Computed values

3C-carborundum, substitutional Mg impurity at the Si site, total spin moment of 1 μB in the -1 charge state and 0 μB in the -2 charge state by DD-r²SCAN -> configuration-coordinate difference ΔQ between the q = -1 and q = -2 equilibrium geometries 0.82 amu^½ Å, maximum atomic displacement between charge states -1 and -2 0.08 Å